Computed values

[harmonic transition-state theory on RPBE//rev-vdW-DF2] reaction Ti(N(CH3)2)2Cl2* → Ti(N(CH3)2)Cl2* + N(CH3)2* on Si-terminated C54-TiSi2(111) precovered with 17.6 Ti per nm², 1.36 nm² cell (remark: the program warned about an electronic state; may be too fast, as any rise to the separated fragments isn't counted): log10 of the reaction probability per collision from the gas (300 °C) = 0.0
[harmonic transition-state theory on optB88-vdW//rev-vdW-DF2] the reaction SiH3CH3* → CH3* + SiH3* on Si-terminated NiSi2(111) precovered with 5.2 CH2CHCH2 per nm², 1.15 nm² cell (remark: the same calculation in rev-vdW-DF2 missed its lab check on clean surfaces' barriers; the layer has a lower arrangement that the search missed; the barrier may be too high, as the path starts above the reactants' lowest state; the layer rearranges into a higher form than its reference, and a lower one may exist; the search may have missed a lower arrangement of the layer): log10 of the reaction probability per collision from the gas (300 °C, if the layer doesn't block it) = -31.7